compound & symmetry & functional & remark & net spin moment [Bohr magnetons per atom] \\
\hline
Rb2PtAs2 & Cmcm & r2SCAN & - & 0.00 \\
FPrS & P4/nmm & r²SCAN+rVV10 & 4f moments left out & 0.00 \\